Mg2ZnAs2 (P3m1)
functional: strained cells' stresses (r²SCAN+rVV10)
longitudinal (P-wave) modulus fed into AMSET: 108 GPa

trilead diarsenate (P21/c)
functional: strained cells' stresses (r²SCAN+rVV10)
longitudinal (P-wave) modulus fed into AMSET: 92 GPa

CaAg2SnS4 (P-42m)
functional: strained cells' stresses (r²SCAN)
longitudinal (P-wave) modulus fed into AMSET: 64 GPa

SnGe2O6 (C2/c)
functional: strained cells' stresses (r²SCAN)
longitudinal (P-wave) modulus fed into AMSET: 145 GPa

copper magnesium tin sulfide (P-42m)
functional: strained cells' stresses (r²SCAN)
longitudinal (P-wave) modulus fed into AMSET: 108 GPa

Mg3SeS2 (P-3m1), temperature: 600, bands: hse06, carriers: holes, doping: 19
functional: strained cells' stresses (r²SCAN)
longitudinal (P-wave) modulus fed into AMSET: 146 GPa

Ag2MgGeTe4 (I-4), temperature: 600, carriers: electrons, doping: 19
functional: strained cells' stresses (r²SCAN+rVV10)
longitudinal (P-wave) modulus fed into AMSET: 62 GPa

MgSb4Se7 (P-3m1), temperature: 900, bands: hse06, carriers: holes, doping: 19
functional: strained cells' stresses (r²SCAN+rVV10)
longitudinal (P-wave) modulus fed into AMSET: 69 GPa

stishovite (silicon dioxide)
functional: strained cells' stresses (r²SCAN)
longitudinal (P-wave) modulus fed into AMSET: 612 GPa

defect chalcopyrite zinc indium telluride
functional: strained cells' stresses (r²SCAN+rVV10)
longitudinal (P-wave) modulus fed into AMSET: 55 GPa

Mg2ZnS3 (Cmc21), temperature: 600, bands: hse06, carriers: electrons, doping: 19
functional: strained cells' stresses (r²SCAN+rVV10)
longitudinal (P-wave) modulus fed into AMSET: 98 GPa

BiZrO4 (P-1)
functional: strained cells' stresses (r²SCAN)
longitudinal (P-wave) modulus fed into AMSET: 173 GPa

Bi2Mg4O9 (P-3c1)
functional: strained cells' stresses (r²SCAN)
longitudinal (P-wave) modulus fed into AMSET: 243 GPa

Bi2Te2S (R-3m), temperature: 600, bands: hse06, carriers: electrons, doping: 19
functional: strained cells' stresses (r²SCAN+rVV10)
longitudinal (P-wave) modulus fed into AMSET: 55 GPa

NaNdO2 (I41/amd), temperature: 300, carriers: electrons, doping: 19
functional: DFT (r2SCAN)
longitudinal (P-wave) modulus fed into AMSET: 153 GPa

ZnInSbTe (R3m)
functional: strained cells' stresses (r²SCAN+rVV10)
longitudinal (P-wave) modulus fed into AMSET: 77 GPa